First-principles data

Task: estimate the r²SCAN result for VWP₂ (Pmc2₁).
Answer: electron-phonon interaction constant lambda 0.570 and electron MFP at 300 K 2.561 nm

Q: What does PBEsol give for body-centered cubic vanadium?
A: The electron-phonon interaction constant lambda is 1.577 and the electron MFP at 300 K is 1.597 nm.
Experimentally, it has an electron–phonon coupling constant of 0.6 (empirical, from tunnelling, Tc and specific heat).

Q: What does PBEsol give for Ni₅Al₃ (Cmmm)?
A: The electron-phonon interaction constant lambda is 0.141 and the electron MFP at 300 K is 14.07 nm.

Q: What does PBEsol give for TiMoGe₄ (F222)?
A: The electron-phonon interaction constant lambda is 0.562 and the electron MFP at 300 K is 3.788 nm.

Q: What does r²SCAN give for Sr₂LiSi (Amm2)?
A: The electron-phonon interaction constant lambda is 0.541 and the electron MFP at 300 K is 2.957 nm.

Task: estimate the r²SCAN result for NiGaAs (F4̄3m).
Answer: electron-phonon interaction constant lambda 0.357 and electron MFP at 300 K 8.242 nm

Q: What does r²SCAN give for TaNbPt (Fmmm)?
A: The electron-phonon interaction constant lambda is 0.482 and the electron MFP at 300 K is 3.572 nm.

Q: What does r²SCAN give for ordered W₀.₅Mo₁.₅Nb (Cmmm)?
A: The electron-phonon interaction constant lambda is 0.283 and the electron MFP at 300 K is 15.58 nm.

Task: estimate the r²SCAN result for VMoSi₄ (C2/m).
Answer: electron-phonon interaction constant lambda 0.224 and electron MFP at 300 K 9.961 nm

Q: What does r²SCAN give for Li₂RhSb (F4̄3m) (remark: doubtful: two programs disagree under PBEsol)?
A: The electron-phonon interaction constant lambda is 0.543.

Q: What does PBEsol give for Si₂CGe (Pmm2) (-2.25% uniaxial strain along [010]) (remark: doubtful)?
A: The electron-phonon interaction constant lambda is 0.272 and the electron MFP at 300 K is 10.92 nm.

Task: estimate the r²SCAN result for Sc₂ZrZnCu₂Al₃ (Amm2).
Answer: electron-phonon interaction constant lambda 0.668 and electron MFP at 300 K 3.336 nm

Q: What does PBEsol give for L12 NiAu₃ (Pm3̄m)?
A: The electron-phonon interaction constant lambda is 0.125 and the electron MFP at 300 K is 23.23 nm.

Task: estimate the r²SCAN result for tetragonal SrCuO₂ (+1.2% uniaxial strain along [110]).
Answer: electron-phonon interaction constant lambda 0.158 and electron MFP at 300 K 18.53 nm

Q: What does r²SCAN give for ordered Zr₀.₅Ti₀.₅Si (Pmc2₁)?
A: The electron-phonon interaction constant lambda is 0.141 and the electron MFP at 300 K is 14.63 nm.

Task: estimate the r²SCAN result for CuAsTe (Pmn2₁).
Answer: electron-phonon interaction constant lambda 0.465 and electron MFP at 300 K 6.075 nm

Q: What does r²SCAN give for La₂IrNi₂ (Immm)?
A: The electron-phonon interaction constant lambda is 1.387 and the electron MFP at 300 K is 2.027 nm.

Q: What does r²SCAN give for Sc₄CS₂ (Cmmm) (on the lattice of Y4CS2)?
A: The electron-phonon interaction constant lambda is 0.613 and the electron MFP at 300 K is 2.218 nm.

Q: What does r²SCAN give for SrYPt₂ (Amm2)?
A: The electron-phonon interaction constant lambda is 0.206 and the electron MFP at 300 K is 12.42 nm.

Q: What does PBEsol give for V₅Mo₃ (Pmm2) (on the lattice of Ti5Mo3)?
A: The electron-phonon interaction constant lambda is 0.759 and the electron MFP at 300 K is 3.092 nm.

Task: estimate the r²SCAN result for PtCu₃ (Pm3̄m).
Answer: electron-phonon interaction constant lambda 0.127 and electron MFP at 300 K 30.21 nm

Task: estimate the r²SCAN result for WPt (Pmma).
Answer: electron-phonon interaction constant lambda 0.346 and electron MFP at 300 K 7.330 nm

Task: estimate the PBEsol result for Al₂NP (P4̄m2) (-1.6% uniaxial strain along [100]) (remark: doubtful).
Answer: electron-phonon interaction constant lambda 0.226 and electron MFP at 300 K 20.79 nm

Task: estimate the r²SCAN result for β-Ta2H (C222).
Answer: electron-phonon interaction constant lambda 0.386 and electron MFP at 300 K 8.999 nm

Q: What does PBEsol give for Sr₂Pt₂Al (Immm)?
A: The electron-phonon interaction constant lambda is 0.313 and the electron MFP at 300 K is 10.50 nm.

Task: estimate the r²SCAN result for RuIr₃ (Pmmm).
Answer: electron-phonon interaction constant lambda 0.478 and electron MFP at 300 K 7.124 nm

Task: estimate the r²SCAN result for Ti₂TaGe (Fm3̄m) (on the lattice of Ti2TaSn).
Answer: electron-phonon interaction constant lambda 0.533 and electron MFP at 300 K 2.727 nm

Q: What does r²SCAN give for ordered Ti₀.₅Zr₀.₅Zn (Fm3̄m) (remark: doubtful: two programs disagree under PBEsol)?
A: The electron-phonon interaction constant lambda is 0.078.

Q: What does PBEsol give for W2IrNi (Pmmm) (on the lattice of W2IrPt)?
A: The electron-phonon interaction constant lambda is 0.570 and the electron MFP at 300 K is 5.393 nm.

Task: estimate the r²SCAN result for Y2Cu3In (Cm).
Answer: electron-phonon interaction constant lambda 0.658 and electron MFP at 300 K 3.394 nm

Task: estimate the PBEsol result for Si₇C (Amm2) (-1% biaxial strain in the (010) plane) (remark: doubtful).
Answer: electron-phonon interaction constant lambda 0.153 and electron MFP at 300 K 14.71 nm

Q: What does PBEsol give for lutetium monosilicide (Cmcm)?
A: The electron-phonon interaction constant lambda is 0.255 and the electron MFP at 300 K is 9.173 nm.